First-principles data

According to r2SCAN, a Ga atom (bonded to 5 O; 3.42 Å from the defect) at interstitial H (charge -1; as H on metal; nearest metals Ga at 1.7 Å, Ga at 1.9 Å, In at 3.3 Å, Ga at 3.4 Å and Ga at 3.4 Å) in indium gallium oxide (amorphous, 1 In per 2 Ga) (remark: not checked against measurements; a learned potential made the glass; usually not the lowest form at this charge; without the cell's charged background, about 0.2 eV higher per unit of positive charge; with the core hole its sign may differ) has a Ga 1s binding energy shift in the initial-state approximation, relative to the Ga mean in the pristine film of -0.19 eV and an initial-state ΔBE(Ga 1s) vs. the same atom without the defect of -0.14 eV.

At the r2SCAN level, a Ga atom (bonded to 4 O; to 5 O without the defect; 3.75 Å from the defect) at interstitial H (charge -1; as a hydroxyl; nearest metals Ga at 2.2 Å, Ga at 2.3 Å, In at 2.7 Å, Ga at 3.3 Å and Ga at 3.6 Å) in indium gallium oxide (amorphous, 1 In per 5 Ga) (remark: not checked against measurements; a learned potential made the glass; the structure isn't a minimum in HSE06; it may ionize in a larger cell; metals trap two of the electrons, and in HSE06 such forms are almost never as stable as charge +1; without the cell's charged background, about 0.2 eV higher per unit of positive charge; with the core hole its sign may differ) shows a Ga 1s binding energy shift in the initial-state approximation, relative to the Ga mean in the pristine film of 0.24 eV and an initial-state ΔBE(Ga 1s) vs. the same atom without the defect of -0.14 eV.